Computed values

compound  symmetry  case  theory  isotropic hyperfine parameter a for ¹⁷O [MHz]  electron–nuclear dipolar coupling constant T for ¹⁷O (A∥ = A_iso + 2T) [MHz]  ¹⁷O quadrupole coupling constant [MHz]  EFG asymmetry parameter η  atomic spin population (Voronoi partitioning) [electrons]  local s-channel spin population (PAW-sphere projection) [electrons]
monoclinic HfO2  P21/c  palladium atom occupying a hafnium lattice site, charge -3, spin 1/2, about C1 symmetry, nucleus: O with 2 Hf at 1.94 to 2.05 Å and 1 Pd at 2.09 Å, 2.09 Å from the atom with the most spin  HSE06  -46.0  -6.65  -1.49  0.49  0.042  0.005